PBEsol run on IrY2Ge [P21/m] finished: D(E) averaged from about 0.2 eV below to about 0.2 eV above E_F = 0.727 states/eV per atom, G_VRH = 30.67 GPa, VRH-averaged elastic modulus E = 83.35 GPa, Poisson's ratio (Voigt–Reuss–Hill average) = 0.359, longitudinal wave velocity of the polycrystalline aggregate = 4.056 km s⁻¹, polycrystalline transverse sound velocity = 1.904 km s⁻¹
HSE06 run on ordered Mg0.5Zn0.5O(100) surface [Pmmn], film 9.0 angstroms in thickness finished: VBM depth below vacuum = 5.87 eV